Calculated properties

1. CaNiF5 (#14): r²SCAN+U E_f -2.89 eV per atom
2. SrCaF2 (#166): DFT (r2SCAN) E_f -3.10 eV per atom
3. K3PrTb2Se6 (#12): r²SCAN+rVV10 E_f -2.04 eV per atom
4. Rb3Ca2HgF9 (#164): DFT (r2SCAN) E_f -3.20 eV per atom
5. Ag4CuCl5 (#160): r²SCAN+rVV10 E_f -0.58 eV per atom
6. MnNi6Sb (#187): DFT (r2SCAN) E_f -0.11 eV per atom
7. Cs3Pm3NpS8 (#166): r²SCAN+rVV10 E_f -2.07 eV per atom
8. BaSr3Pb2 (#26): DFT (r2SCAN) E_f -0.73 eV per atom
9. Y3RhSn3 (#12): DFT (r2SCAN) E_f -0.88 eV per atom
10. Cu3TiTe3Se (#160): r²SCAN+rVV10 E_f -0.43 eV per atom
11. K2PaCl6 (#12): r²SCAN+rVV10 E_f -2.33 eV per atom
12. PdAuSb4 (P21/c): DFT (r2SCAN) E_f -0.21 eV per atom